Calculated properties

1. CH₂NHC* → CHNHC* + H* on Ru(101̄1): rev-vdW-DF2 TS C···H distance (bond cleavage) 1.59 Å, imaginary frequency of the transition state (magnitude, rigid slab) 872 1/cm, q_Bader(ads) at the TS -0.81 e, change in forward activation energy on including zero-point energy -0.16 eV
2. the reaction cyclo[C(CH2CH3)(O)CHCHCHCH]* → cyclo[C(CH2CH3)(O)CHCCHCH]* + H* on Ir(211): rev-vdW-DF2 TS C···H distance (bond cleavage) 1.59 Å, imaginary frequency of the transition state (magnitude, rigid slab) 889 1/cm, q_Bader(ads) at the TS -0.67 e, change in forward activation energy on including zero-point energy -0.19 eV
3. reaction Ni(dmap)* → Ni(CH3N(CH3)CHCH(CH3)O)* + H* on Ni/Si-terminated NiSi(111), dmap: 1-dimethylamino-2-propoxide: rev-vdW-DF2 TS C···H distance (bond cleavage) 1.67 Å, imaginary frequency of the transition state (magnitude, rigid slab) 919 1/cm, q_Bader(ads) at the TS -1.03 e, change in forward activation energy on including zero-point energy -0.17 eV
4. reaction CH₃C(O)CHC(CH₂)O* + O* → CH₂C(O)CHC(CH₂)O* + OH* on the Ni(111) surface: rev-vdW-DF2 (remark: the barrier may be too low, as DFT didn't follow the whole path) TS C···H distance (bond cleavage) 1.57 Å, H-O bond length in the transition state (forming bond) 1.11 Å, imaginary frequency of the transition state (magnitude, rigid slab) 451 1/cm, q_Bader(ads) at the TS -1.61 e, change in forward activation energy on including zero-point energy -0.12 eV